First-principles data

| formula | case | functional | remark | shortest O–Co distance between the molecule and the surface (O in the molecule, Co in the surface) [Å] | shortest H–O distance between the molecule and the surface (H in the molecule, O in the surface) [Å] | maximum relative elongation of the molecule's O–H bonds on adsorption [%] | net charge of the adsorbed molecule by Bader charge analysis [e] |
|---|---|---|---|---|---|---|---|
| wurtzite CoO(0001) with 5.7 bridging OH per nm² (a model of cobalt's native oxide) | ethanol adsorbed, 1.40 nm² cell | r²SCAN+rVV10 | includes a rearrangement of the surface | 1.99 | 1.47 | 8 | 0.01 |